Relaxed structures from a DFT study of Mn at the Σ11 (332)[1-10] symmetric tilt grain boundary in bcc Mo

They can include metastable forms and reference structures, such as a clean host or a free molecule. Learned potentials proposed many of the starting structures, and made any amorphous part.

A periodic cell (MnMo151, net moment 2 μB), relaxed in r2SCAN with the first 24 atoms held:
152
Lattice="8.9117 5.225 0 -8.9117 5.225 0 0 0 25.9668" pbc="T T T"
Mo 0 1.098 0.653
Mo -4.456 6.323 0.653
Mo 0 6.323 0.653
Mo 4.456 6.323 0.653
Mo -6.684 4.911 0.96
Mo -2.228 4.911 0.96
Mo 2.228 4.911 0.96
Mo 6.684 4.911 0.96
Mo -4.456 3.46 1.868
Mo 0 3.46 1.868
Mo 4.456 3.46 1.868
Mo 0 8.685 1.868
Mo 0 0.848 24.099
Mo -4.456 6.073 24.099
Mo 0 6.073 24.099
Mo 4.456 6.073 24.099
Mo -2.228 2.299 25.007
Mo 2.228 2.299 25.007
Mo -2.228 7.524 25.007
Mo 2.228 7.524 25.007
Mo -4.456 3.711 25.314
Mo 0 3.711 25.314
Mo 4.456 3.711 25.314
Mo 0 8.936 25.314
Mo -2.228 2.027 2.457
Mo 2.228 2.028 2.455
Mo -2.228 7.252 2.455
Mo 2.228 7.252 2.457
Mo 0.001 0.584 3.153
Mo -4.455 5.808 3.153
Mo 0.001 5.808 3.153
Mo 4.457 5.808 3.152
Mo -6.683 4.398 3.789
Mo -2.227 4.399 3.789
Mo 2.229 4.398 3.789
Mo 6.685 4.398 3.789
Mo -4.455 2.965 4.499
Mo 0.001 2.965 4.497
Mo 4.457 2.965 4.496
Mo 0 8.191 4.498
Mo -2.224 1.541 5.148
Mo -2.225 6.766 5.149
Mo 2.232 6.766 5.148
Mo 2.232 1.541 5.15
Mo 0.004 0.11 5.827
Mo -4.454 5.335 5.826
Mo 0.003 5.336 5.827
Mo 4.458 5.333 5.827
Mo -2.224 3.909 6.499
Mo 2.231 3.907 6.5
Mo -2.224 9.132 6.5
Mo 2.232 9.134 6.499
Mo 0.007 2.482 7.172
Mo -4.45 7.707 7.172
Mo 0.005 7.706 7.171
Mo 4.462 7.706 7.172
Mo -6.677 6.276 7.854
Mo -2.226 6.276 7.854
Mo 2.232 6.274 7.852
Mo 6.689 6.273 7.851
Mo 4.462 4.845 8.498
Mo -4.449 4.854 8.497
Mo 0.001 4.852 8.503
Mo 0.013 10.077 8.503
Mo -2.222 3.42 9.206
Mo 2.236 3.415 9.214
Mo -2.221 8.639 9.213
Mo 2.236 8.645 9.206
Mo 0.007 2.006 9.841
Mo -4.449 7.226 9.848
Mo 0.006 7.231 9.841
Mo 4.464 7.223 9.837
Mo 2.237 5.78 10.537
Mo 6.691 5.779 10.536
Mo -6.649 5.808 10.576
Mo -2.246 5.807 10.576
Mo 4.466 4.33 11.115
Mo -4.448 4.358 11.105
Mo 0.005 4.356 11.108
Mo 0.012 9.581 11.108
Mo -2.229 2.918 12.043
Mo 2.24 8.143 12.041
Mo 2.225 2.874 12.1
Mo -2.212 8.1 12.101
Mo -0.006 1.502 12.331
Mn -4.45 6.682 12.312
Mo 0.016 6.728 12.331
Mo 4.461 6.726 12.327
Mo -0.004 4.144 13.629
Mo 4.454 4.122 13.611
Mo -4.457 4.165 13.611
Mo 0.002 9.369 13.629
Mo -6.669 5.572 13.93
Mo -2.241 5.573 13.931
Mo 2.229 5.558 13.964
Mo 6.683 5.558 13.964
Mo 0.002 1.785 14.84
Mo -4.457 7.01 14.786
Mo -0.005 7.011 14.839
Mo 4.455 7.008 14.834
Mo -2.232 3.213 15.426
Mo 2.231 3.203 15.423
Mo -2.234 8.429 15.423
Mo 2.23 8.438 15.426
Mo 4.456 4.648 16.117
Mo -4.456 4.663 16.115
Mo -0.004 4.654 16.125
Mo 0.004 9.879 16.125
Mo -6.678 6.064 16.755
Mo -2.236 6.064 16.755
Mo 2.227 6.059 16.759
Mo 6.681 6.06 16.76
Mo 0.001 2.267 17.468
Mo -4.456 7.496 17.458
Mo -0.001 7.492 17.468
Mo 4.456 7.492 17.463
Mo -2.23 3.69 18.116
Mo 2.228 3.689 18.118
Mo -2.23 8.915 18.117
Mo 2.228 8.915 18.116
Mo -4.456 5.116 18.793
Mo -0.001 5.116 18.796
Mo 4.455 5.115 18.794
Mo 0.001 10.341 18.796
Mo -2.229 1.317 19.467
Mo 2.229 1.316 19.466
Mo -2.23 6.541 19.467
Mo 2.228 6.542 19.467
Mo -4.457 2.741 20.14
Mo -0.002 2.741 20.141
Mo 4.455 2.739 20.138
Mo -0.001 7.966 20.141
Mo -6.683 4.168 20.819
Mo -2.228 4.169 20.819
Mo 2.228 4.168 20.82
Mo 6.684 4.167 20.819
Mo -0.001 0.365 21.468
Mo -4.458 5.589 21.468
Mo -0.002 5.59 21.468
Mo 4.454 5.589 21.468
Mo -2.228 1.794 22.177
Mo 2.228 1.795 22.177
Mo -2.228 7.02 22.177
Mo 2.228 7.019 22.177
Mo -4.457 3.202 22.815
Mo -0.001 3.202 22.815
Mo 4.455 3.201 22.816
Mo -0.001 8.427 22.815
Mo -6.685 4.647 23.509
Mo -2.229 4.648 23.509
Mo 2.227 4.647 23.51
Mo 6.683 4.648 23.51

A periodic cell (MnMo151, net moment 2.1 μB), relaxed in r2SCAN with the first 24 atoms held:
152
Lattice="8.9117 5.225 0 -8.9117 5.225 0 0 0 25.9668" pbc="T T T"
Mo 0 1.098 0.653
Mo -4.456 6.323 0.653
Mo 0 6.323 0.653
Mo 4.456 6.323 0.653
Mo -6.684 4.911 0.96
Mo -2.228 4.911 0.96
Mo 2.228 4.911 0.96
Mo 6.684 4.911 0.96
Mo -4.456 3.46 1.868
Mo 0 3.46 1.868
Mo 4.456 3.46 1.868
Mo 0 8.685 1.868
Mo 0 0.848 24.099
Mo -4.456 6.073 24.099
Mo 0 6.073 24.099
Mo 4.456 6.073 24.099
Mo -2.228 2.299 25.007
Mo 2.228 2.299 25.007
Mo -2.228 7.524 25.007
Mo 2.228 7.524 25.007
Mo -4.456 3.711 25.314
Mo 0 3.711 25.314
Mo 4.456 3.711 25.314
Mo 0 8.936 25.314
Mo -2.229 2.006 2.451
Mo 2.227 2.005 2.45
Mo -2.229 7.231 2.451
Mo 2.227 7.23 2.45
Mo -0.001 0.56 3.157
Mo -4.456 5.785 3.157
Mo -0.001 5.785 3.157
Mo 4.455 5.786 3.156
Mo -6.683 4.363 3.791
Mo -2.227 4.364 3.791
Mo 2.229 4.364 3.793
Mo 6.683 4.364 3.793
Mo -4.458 2.924 4.496
Mo -0.001 2.925 4.495
Mo 4.454 2.925 4.495
Mo -0.001 8.15 4.496
Mo -2.226 1.49 5.155
Mo 2.228 1.492 5.153
Mo -2.227 6.717 5.153
Mo 2.228 6.715 5.154
Mo -0.002 0.054 5.827
Mo -4.456 5.279 5.827
Mo 0.001 5.279 5.828
Mo 4.455 5.279 5.827
Mo -2.227 3.845 6.499
Mo 2.228 3.845 6.502
Mo -2.229 9.071 6.502
Mo 2.225 9.07 6.501
Mo 0.007 2.41 7.171
Mo -4.455 7.635 7.162
Mo -0.004 7.636 7.171
Mo 4.457 7.63 7.164
Mo -6.688 6.197 7.859
Mo -2.225 6.197 7.859
Mo 2.227 6.193 7.867
Mo 6.683 6.193 7.866
Mo -4.455 4.761 8.489
Mo 0.004 4.771 8.499
Mo 4.457 4.766 8.489
Mo -0.003 9.997 8.499
Mo -2.227 3.323 9.197
Mo 2.255 3.343 9.232
Mo 2.227 8.549 9.197
Mo -2.253 8.567 9.231
Mo -0.001 1.897 9.807
Mo -4.456 7.106 9.79
Mo -0.001 7.123 9.808
Mo 4.455 7.099 9.806
Mo -6.678 5.654 10.622
Mo -2.232 5.654 10.623
Mo 2.234 5.627 10.666
Mo 6.681 5.629 10.666
Mo -4.455 4.203 11.005
Mo -0.005 4.215 11.016
Mn 4.458 4.152 10.97
Mo 0.006 9.44 11.015
Mo 0.015 1.472 12.299
Mo -4.452 6.716 12.274
Mo -0.003 6.696 12.3
Mo 4.461 6.667 12.275
Mo 2.245 2.88 12.523
Mo -2.228 8.102 12.522
Mo -2.218 2.847 12.552
Mo 2.236 8.073 12.553
Mo -4.445 4.277 13.532
Mo 0.011 4.274 13.544
Mo 4.465 4.288 13.469
Mo 0.011 9.499 13.544
Mo -6.67 5.707 14.073
Mo -2.222 5.707 14.073
Mo 2.237 5.7 14.068
Mo 6.694 5.7 14.066
Mo 0.014 1.916 14.792
Mo 0.002 7.141 14.792
Mo 4.464 7.138 14.775
Mo -4.447 7.155 14.772
Mo -2.222 3.311 15.424
Mo 2.244 3.318 15.419
Mo -2.228 8.543 15.418
Mo 2.239 8.536 15.423
Mo -4.448 4.743 16.122
Mo 0.008 4.742 16.129
Mo 4.464 4.749 16.11
Mo 0.008 9.967 16.129
Mo -6.674 6.152 16.769
Mo -2.225 6.152 16.769
Mo 2.236 6.152 16.771
Mo 6.689 6.152 16.771
Mo 0.007 2.35 17.46
Mo -4.449 7.577 17.453
Mo 0.006 7.575 17.459
Mo 4.462 7.575 17.457
Mo -2.223 3.764 18.123
Mo 2.236 3.765 18.12
Mo -2.225 8.989 18.12
Mo 2.235 8.989 18.123
Mo -4.45 5.185 18.798
Mo 0.004 5.185 18.8
Mo 4.461 5.183 18.795
Mo 0.005 10.41 18.8
Mo -2.225 1.378 19.473
Mo 2.232 1.38 19.473
Mo -2.225 6.604 19.472
Mo 2.232 6.604 19.474
Mo -4.453 2.791 20.14
Mo 0.003 2.793 20.14
Mo 4.458 2.793 20.139
Mo 0.002 8.018 20.14
Mo -6.681 4.214 20.822
Mo -2.226 4.214 20.822
Mo 2.231 4.215 20.822
Mo 6.686 4.215 20.822
Mo 0.001 0.4 21.473
Mo -4.455 5.626 21.472
Mo 0 5.626 21.473
Mo 4.457 5.625 21.473
Mo -2.226 1.826 22.177
Mo 2.229 1.826 22.177
Mo -2.226 7.051 22.177
Mo 2.23 7.051 22.177
Mo -4.455 3.223 22.817
Mo 0 3.223 22.816
Mo 4.456 3.224 22.816
Mo 0.001 8.449 22.816
Mo -6.684 4.664 23.51
Mo -2.228 4.664 23.511
Mo 2.228 4.664 23.51
Mo 6.684 4.664 23.51

A periodic cell (MnMo151, net moment 3.1 μB), relaxed in r2SCAN with the first 24 atoms held:
152
Lattice="8.9117 5.225 0 -8.9117 5.225 0 0 0 25.9668" pbc="T T T"
Mo 0 1.098 0.653
Mo -4.456 6.323 0.653
Mo 0 6.323 0.653
Mo 4.456 6.323 0.653
Mo -6.684 4.911 0.96
Mo -2.228 4.911 0.96
Mo 2.228 4.911 0.96
Mo 6.684 4.911 0.96
Mo -4.456 3.46 1.868
Mo 0 3.46 1.868
Mo 4.456 3.46 1.868
Mo 0 8.685 1.868
Mo 0 0.848 24.099
Mo -4.456 6.073 24.099
Mo 0 6.073 24.099
Mo 4.456 6.073 24.099
Mo -2.228 2.299 25.007
Mo 2.228 2.299 25.007
Mo -2.228 7.524 25.007
Mo 2.228 7.524 25.007
Mo -4.456 3.711 25.314
Mo 0 3.711 25.314
Mo 4.456 3.711 25.314
Mo 0 8.936 25.314
Mo -2.228 7.256 2.449
Mo -2.229 2.029 2.458
Mo 2.228 2.029 2.455
Mo 2.226 7.254 2.454
Mo 0 0.586 3.15
Mo -4.454 5.813 3.153
Mo -0.002 5.812 3.153
Mo 4.456 5.811 3.15
Mo -6.683 4.401 3.787
Mo -2.228 4.404 3.789
Mo 2.229 4.402 3.787
Mo 6.684 4.4 3.786
Mo -4.458 2.972 4.495
Mo 0.002 2.971 4.496
Mo 4.455 2.969 4.496
Mo 0 8.195 4.496
Mo 2.229 1.547 5.144
Mo -2.225 1.551 5.146
Mo -2.225 6.774 5.147
Mo 2.231 6.771 5.143
Mo 0.001 0.119 5.821
Mo -4.455 5.34 5.823
Mo 0.003 5.34 5.823
Mo 4.459 5.345 5.822
Mo -6.677 3.917 6.501
Mo -2.226 3.918 6.491
Mo 2.226 3.918 6.501
Mo 6.686 3.92 6.492
Mo 0.006 2.492 7.169
Mo -4.453 7.716 7.16
Mo 0.005 7.717 7.16
Mo 4.459 7.717 7.168
Mo -6.679 6.283 7.841
Mo -2.225 6.29 7.832
Mo 2.23 6.283 7.842
Mo 6.688 6.282 7.845
Mo -4.424 4.874 8.508
Mo -0.023 4.874 8.506
Mo 4.464 4.865 8.492
Mo 0.003 10.089 8.491
Mo -2.223 3.42 9.208
Mo 2.238 3.43 9.197
Mo -2.222 8.63 9.201
Mo 2.23 8.655 9.196
Mo 0.015 2.021 9.832
Mo 4.452 7.245 9.832
Mo -4.455 7.25 9.831
Mo 0.01 7.251 9.832
Mo -6.674 5.797 10.536
Mo 2.23 5.798 10.535
Mo 6.691 5.809 10.53
Mn -2.222 5.809 10.6
Mo -4.484 4.352 11.111
Mo 0.041 4.351 11.111
Mo 4.466 4.375 11.105
Mo 0.004 9.601 11.105
Mo 2.242 2.906 12.047
Mo -2.223 2.959 11.984
Mo 2.222 8.13 12.05
Mo -2.224 8.211 12.052
Mo -0.001 1.506 12.331
Mo -4.395 6.727 12.306
Mo -0.052 6.727 12.306
Mo 4.466 6.732 12.332
Mo -4.452 4.125 13.626
Mo -0.004 4.126 13.627
Mo 4.443 4.128 13.625
Mo 0.012 9.353 13.625
Mo -6.676 5.549 13.945
Mo -2.227 5.54 13.948
Mo 2.222 5.549 13.945
Mo 6.685 5.538 13.936
Mo 0.001 1.765 14.85
Mo -4.468 6.992 14.836
Mo 0.011 6.993 14.836
Mo 4.454 6.99 14.85
Mo -2.228 3.188 15.432
Mo 2.226 3.192 15.435
Mo -2.228 8.418 15.42
Mo 2.231 8.418 15.435
Mo -4.455 4.64 16.125
Mo 0 4.64 16.126
Mo 4.456 4.637 16.125
Mo 0.001 9.863 16.126
Mo -6.685 6.047 16.766
Mo -2.229 6.05 16.755
Mo 2.227 6.046 16.766
Mo 6.683 6.046 16.763
Mo 0.001 2.253 17.473
Mo -4.453 7.479 17.468
Mo 0 7.479 17.468
Mo 4.457 7.477 17.474
Mo -2.228 3.677 18.119
Mo 2.227 3.677 18.122
Mo -2.228 8.903 18.12
Mo 2.228 8.901 18.122
Mo -4.454 5.105 18.798
Mo -0.001 5.106 18.798
Mo 4.456 5.105 18.799
Mo 0 10.329 18.799
Mo -2.228 1.307 19.473
Mo 2.228 1.307 19.471
Mo -2.228 6.531 19.471
Mo 2.227 6.531 19.472
Mo -4.456 2.732 20.145
Mo -0.001 2.732 20.145
Mo 4.456 2.732 20.145
Mo -0.001 7.957 20.145
Mo -6.683 4.161 20.822
Mo -2.228 4.161 20.823
Mo 2.228 4.161 20.822
Mo 6.684 4.16 20.821
Mo -0.001 0.358 21.472
Mo -4.457 5.584 21.471
Mo -0.001 5.583 21.471
Mo 4.454 5.584 21.472
Mo -2.227 1.789 22.18
Mo 2.229 1.789 22.18
Mo -2.227 7.015 22.18
Mo 2.229 7.015 22.18
Mo -4.457 3.198 22.817
Mo 0 3.199 22.817
Mo 4.455 3.198 22.816
Mo 0 8.423 22.816
Mo -6.685 4.644 23.512
Mo -2.229 4.645 23.511
Mo 2.228 4.644 23.512
Mo 6.683 4.645 23.512

A periodic cell (MnMo151, net moment 2.6 μB), relaxed in r2SCAN with the first 24 atoms held:
152
Lattice="8.9117 5.225 0 -8.9117 5.225 0 0 0 25.9668" pbc="T T T"
Mo 0 1.098 0.653
Mo -4.456 6.323 0.653
Mo 0 6.323 0.653
Mo 4.456 6.323 0.653
Mo -6.684 4.911 0.96
Mo -2.228 4.911 0.96
Mo 2.228 4.911 0.96
Mo 6.684 4.911 0.96
Mo -4.456 3.46 1.868
Mo 0 3.46 1.868
Mo 4.456 3.46 1.868
Mo 0 8.685 1.868
Mo 0 0.848 24.099
Mo -4.456 6.073 24.099
Mo 0 6.073 24.099
Mo 4.456 6.073 24.099
Mo -2.228 2.299 25.007
Mo 2.228 2.299 25.007
Mo -2.228 7.524 25.007
Mo 2.228 7.524 25.007
Mo -4.456 3.711 25.314
Mo 0 3.711 25.314
Mo 4.456 3.711 25.314
Mo 0 8.936 25.314
Mo -2.229 2.031 2.457
Mo 2.227 2.033 2.458
Mo -2.228 7.257 2.457
Mo 2.228 7.256 2.458
Mo 0 0.588 3.15
Mo -4.455 5.812 3.151
Mo 0.002 5.813 3.151
Mo 4.456 5.812 3.151
Mo -6.684 4.405 3.786
Mo -2.227 4.405 3.786
Mo 2.228 4.404 3.789
Mo 6.685 4.404 3.788
Mo -4.455 2.973 4.497
Mo 0.001 2.973 4.497
Mo 4.457 2.973 4.493
Mo 0 8.198 4.496
Mo -2.225 1.553 5.144
Mo 2.229 1.551 5.142
Mo -2.224 6.777 5.142
Mo 2.232 6.778 5.145
Mo 0.007 0.123 5.829
Mo -4.453 5.344 5.82
Mo -0.002 5.349 5.829
Mo 4.458 5.346 5.822
Mo -6.683 3.922 6.492
Mo -2.222 3.923 6.492
Mo 2.232 3.922 6.494
Mo 6.687 3.922 6.494
Mo -4.451 7.724 7.144
Mo 0.005 2.493 7.167
Mo 0.006 7.719 7.167
Mo 4.462 7.711 7.17
Mo 2.233 6.296 7.844
Mo 6.688 6.297 7.845
Mo -6.658 6.304 7.862
Mo -2.246 6.304 7.863
Mo 4.462 4.834 8.508
Mo -4.45 4.861 8.479
Mo 0.004 4.87 8.493
Mo 0.008 10.095 8.493
Mo -2.22 3.442 9.199
Mo 2.224 3.446 9.195
Mo -2.211 8.671 9.195
Mo 2.234 8.667 9.199
Mo 0.007 2.032 9.838
Mn -4.45 7.248 9.784
Mo 0.006 7.257 9.837
Mo 4.462 7.257 9.837
Mo -6.684 5.82 10.531
Mo -2.214 5.821 10.531
Mo 2.236 5.812 10.526
Mo 6.692 5.811 10.525
Mo -4.447 4.413 11.088
Mo 0.012 4.39 11.12
Mo 4.463 4.379 11.114
Mo 0.005 9.614 11.121
Mo -2.222 2.936 12.011
Mo 2.248 2.928 11.988
Mo -2.237 8.155 11.986
Mo 2.232 8.159 12.011
Mo 0.005 1.525 12.337
Mo -4.449 6.73 12.321
Mo 0.005 6.75 12.337
Mo 4.462 6.756 12.326
Mo -4.459 4.129 13.616
Mo 0.001 4.118 13.635
Mo 4.454 4.131 13.619
Mo -0.004 9.343 13.635
Mo -6.684 5.535 13.931
Mo -2.23 5.534 13.93
Mo 2.227 5.54 13.935
Mo 6.683 5.539 13.936
Mo -4.459 6.99 14.837
Mo 4.452 6.989 14.848
Mo -0.003 1.756 14.858
Mo -0.004 6.981 14.857
Mo -2.232 3.191 15.431
Mo 2.228 3.191 15.429
Mo -2.232 8.416 15.428
Mo 2.228 8.416 15.432
Mo -4.457 4.639 16.122
Mo -0.001 4.636 16.13
Mo 4.455 4.637 16.123
Mo -0.001 9.861 16.131
Mo -6.684 6.046 16.762
Mo -2.234 6.046 16.762
Mo 2.226 6.045 16.765
Mo 6.679 6.045 16.765
Mo -0.001 2.252 17.474
Mo -4.457 7.477 17.47
Mo -0.001 7.477 17.474
Mo 4.455 7.477 17.471
Mo -2.231 3.676 18.121
Mo 2.226 3.675 18.121
Mo -2.231 8.9 18.121
Mo 2.227 8.901 18.121
Mo -4.457 5.104 18.798
Mo -0.002 5.104 18.799
Mo 4.455 5.104 18.798
Mo -0.001 10.329 18.799
Mo 2.227 1.305 19.472
Mo -2.23 6.53 19.472
Mo 2.227 6.53 19.472
Mo 6.682 6.53 19.472
Mo -4.458 2.731 20.145
Mo -0.002 2.732 20.145
Mo 4.454 2.731 20.144
Mo -0.002 7.956 20.145
Mo -6.684 4.16 20.822
Mo -2.229 4.16 20.823
Mo 2.228 4.16 20.822
Mo 6.683 4.16 20.822
Mo -0.002 0.358 21.472
Mo -4.458 5.583 21.472
Mo -0.002 5.583 21.472
Mo 4.454 5.583 21.472
Mo -2.228 1.789 22.18
Mo 2.228 1.789 22.18
Mo -2.228 7.014 22.18
Mo 2.228 7.014 22.18
Mo -4.457 3.198 22.817
Mo -0.001 3.198 22.817
Mo 4.455 3.198 22.817
Mo -0.001 8.423 22.817
Mo -6.685 4.644 23.512
Mo -2.229 4.644 23.511
Mo 2.227 4.644 23.512
Mo 6.683 4.644 23.512

A periodic cell (MnMo152, net moment 1.2 μB), relaxed in r2SCAN with the first 24 atoms held:
153
Lattice="8.9117 5.225 0 -8.9117 5.225 0 0 0 25.9668" pbc="T T T"
Mo 0 1.098 0.653
Mo -4.456 6.323 0.653
Mo 0 6.323 0.653
Mo 4.456 6.323 0.653
Mo -6.684 4.911 0.96
Mo -2.228 4.911 0.96
Mo 2.228 4.911 0.96
Mo 6.684 4.911 0.96
Mo -4.456 3.46 1.868
Mo 0 3.46 1.868
Mo 4.456 3.46 1.868
Mo 0 8.685 1.868
Mo 0 0.848 24.099
Mo -4.456 6.073 24.099
Mo 0 6.073 24.099
Mo 4.456 6.073 24.099
Mo -2.228 2.299 25.007
Mo 2.228 2.299 25.007
Mo -2.228 7.524 25.007
Mo 2.228 7.524 25.007
Mo -4.456 3.711 25.314
Mo 0 3.711 25.314
Mo 4.456 3.711 25.314
Mo 0 8.936 25.314
Mo -2.23 2.028 2.441
Mo 2.227 2.03 2.442
Mo -2.228 7.254 2.442
Mo 2.227 7.253 2.439
Mo -0.001 0.587 3.138
Mo -4.455 5.813 3.138
Mo -0.001 5.812 3.138
Mo 4.456 5.811 3.138
Mo -6.684 4.405 3.767
Mo -2.229 4.403 3.77
Mo 2.227 4.404 3.769
Mo 6.684 4.403 3.77
Mo -4.456 2.971 4.474
Mo -0.001 2.97 4.477
Mo 4.457 2.971 4.477
Mo 0 8.196 4.474
Mo -2.224 1.548 5.119
Mo 2.23 1.552 5.118
Mo -2.229 6.773 5.12
Mo 2.23 6.773 5.118
Mo -0.001 0.122 5.797
Mo -4.454 5.347 5.798
Mo -0.003 5.342 5.798
Mo 4.46 5.342 5.798
Mo -6.682 3.925 6.46
Mo -2.225 3.918 6.468
Mo 2.23 3.919 6.461
Mo 6.685 3.919 6.467
Mo 0.004 2.493 7.138
Mo -4.453 7.717 7.139
Mo -0.008 7.717 7.125
Mo 4.47 7.716 7.124
Mo -6.682 6.302 7.806
Mo -2.228 6.29 7.811
Mo 2.23 6.281 7.793
Mo 6.686 6.289 7.81
Mo -4.442 4.876 8.46
Mo 0.005 4.864 8.464
Mo 4.46 4.864 8.464
Mo -0.006 10.1 8.46
Mo 2.231 8.672 9.082
Mo -2.217 3.43 9.167
Mo 2.233 3.421 9.162
Mo -2.229 8.656 9.168
Mo -0.006 2.026 9.812
Mo -0.012 7.245 9.78
Mo 4.474 7.245 9.779
Mo -4.442 7.251 9.813
Mo -6.679 5.834 10.504
Mo -2.207 5.805 10.511
Mo 2.234 5.784 10.458
Mo 6.672 5.805 10.512
Mo -4.414 4.404 11.092
Mo 0.004 4.382 11.11
Mo 4.463 4.382 11.112
Mo -0.034 9.63 11.094
Mo 2.23 8.283 11.62
Mo 2.23 2.902 11.938
Mo -2.242 2.922 11.969
Mo -2.208 8.147 11.969
Mo -0.006 1.513 12.336
Mo -4.444 6.738 12.337
Mo 0.017 6.742 12.326
Mo 4.447 6.745 12.325
Mo 2.232 5.285 13.252
Mo -4.532 4.067 13.645
Mo -0.055 4.056 13.644
Mo 4.513 4.058 13.644
Mo 0.082 9.292 13.645
Mn 2.231 7.628 13.774
Mo -2.244 5.503 13.933
Mo 6.705 5.5 13.931
Mo -6.681 5.53 13.954
Mo -0.003 1.717 14.88
Mo -4.447 6.942 14.88
Mo -0.039 6.925 14.915
Mo 4.499 6.926 14.915
Mo -2.233 3.174 15.435
Mo 2.229 3.176 15.411
Mo -2.217 8.401 15.433
Mo 2.229 8.558 15.776
Mo 0.006 4.619 16.149
Mo 4.452 4.619 16.148
Mo -4.423 4.647 16.179
Mo -0.03 9.873 16.18
Mo -2.23 6.033 16.799
Mo 2.229 6.044 16.779
Mo 6.686 6.033 16.797
Mo -6.682 6.1 16.818
Mo -0.006 2.259 17.491
Mo -4.446 7.485 17.488
Mo -0.013 7.474 17.523
Mo 4.473 7.474 17.524
Mo -2.22 3.671 18.145
Mo 2.228 3.686 18.143
Mo -2.234 8.898 18.145
Mo 2.228 8.924 18.25
Mo -4.446 5.117 18.842
Mo 0.005 5.104 18.816
Mo 4.454 5.104 18.817
Mo -0.007 10.343 18.84
Mo -2.226 1.305 19.502
Mo 2.23 1.331 19.502
Mo -2.231 6.531 19.5
Mo 2.228 6.526 19.503
Mo -4.444 2.731 20.178
Mo -0.001 2.737 20.168
Mo 4.457 2.737 20.166
Mo -0.012 7.955 20.178
Mo -2.222 4.163 20.84
Mo 2.227 4.168 20.839
Mo 6.68 4.164 20.841
Mo -6.684 4.166 20.864
Mo -0.001 0.363 21.491
Mo -4.457 5.587 21.492
Mo 0.002 5.586 21.489
Mo 4.452 5.584 21.489
Mo -2.226 1.791 22.199
Mo 2.229 1.795 22.199
Mo -2.23 7.015 22.198
Mo 2.229 7.016 22.199
Mo -4.453 3.2 22.829
Mo 0 3.201 22.826
Mo 4.454 3.202 22.826
Mo -0.004 8.425 22.83
Mo -6.684 4.646 23.528
Mo -2.228 4.644 23.523
Mo 2.227 4.644 23.527
Mo 6.684 4.643 23.522
